Computed values

With r²SCAN, we obtain for Na6HCl5 in C2/m an EFG tensor eigenvalue V_zz for H of 0.005 ×10²¹ V/m², a (V_xx − V_yy)/V_zz at the H site of 0.37, a size of the H NMR quadrupolar coupling C_Q of 0.0004 MHz and a highest zero-field quadrupole resonance frequency of the H nuclei of 0.0003 MHz.
With r²SCAN, we obtain for RhGaCuS4 in P4_122 an EFG tensor eigenvalue V_zz for Cu of 0.45 ×10²¹ V/m², a (V_xx − V_yy)/V_zz at the Cu site of 0.46, a size of the Cu NMR quadrupolar coupling C_Q of 2.40 MHz, a highest zero-field quadrupole resonance frequency of the Cu nuclei of 1.24 MHz, an EFG tensor eigenvalue V_zz for Ga of -1.39 ×10²¹ V/m² and a (V_xx − V_yy)/V_zz at the Ga site of 0.75.
Calculations on MoAg2O2F4 in C2/m with r2SCAN+rVV10 yield an EFG tensor eigenvalue V_zz for O of 3.53 ×10²¹ V/m², a (V_xx − V_yy)/V_zz at the O site of 0.78, a size of the O NMR quadrupolar coupling C_Q of 2.19 MHz, a highest zero-field quadrupole resonance frequency of the O nuclei of 0.599 MHz, an EFG tensor eigenvalue V_zz for F of -7.33 ×10²¹ V/m² and a (V_xx − V_yy)/V_zz at the F site of 0.78.
With r²SCAN, we obtain for PdLaSi3 in I4mm an EFG tensor eigenvalue V_zz for La of 2.57 ×10²¹ V/m², a (V_xx − V_yy)/V_zz at the La site of 0.00, a size of the La NMR quadrupolar coupling C_Q of 12.8 MHz, a highest zero-field quadrupole resonance frequency of the La nuclei of 2.74 MHz, an EFG tensor eigenvalue V_zz for Pd of -0.98 ×10²¹ V/m² and a (V_xx − V_yy)/V_zz at the Pd site of 0.00.